DFT results

- AuLaBaSe2S (space group Cmcm, #63), positive charge carriers (holes): r²SCAN with spin–orbit coupling Seebeck coefficient α for a doping density of 1e+18/cm³ at 600 K 584 μV/K, Seebeck coefficient α for a doping density of 1e+19/cm³ at 600 K 389 μV/K, Seebeck coefficient α for a doping density of 1e+20/cm³ at 600 K 215 μV/K, Seebeck coefficient α for a doping density of 1e+21/cm³ at 600 K 109 μV/K
- CrMn5O8 (space group C2/m, #12), evaluated at temperature T = 300 K: r²SCAN+U κ_L along a in a single 100 nm grain 6.9 W m-1 K-1, b-axis κ_ph within one 100 nm crystallite 8.0 W m-1 K-1, lattice thermal conductivity along the c axis within a single 100 nm grain 8.4 W m-1 K-1
- PZT 75/25 (space group P1, #1), positive charge carriers (holes): r²SCAN with spin–orbit coupling Seebeck coefficient α for a doping density of 1e+18/cm³ at 900 K 707 μV/K, Seebeck coefficient α for a doping density of 1e+19/cm³ at 900 K 509 μV/K, Seebeck coefficient α for a doping density of 1e+20/cm³ at 900 K 311 μV/K, Seebeck coefficient α for a doping density of 1e+21/cm³ at 900 K 120 μV/K
- YbMoO4Cl (space group P-1), at 600 K: r2SCAN frequency below which phonons contribute 50% of κ_L 41 cm-1, frequency below which phonons contribute 90% of κ_L 208 cm-1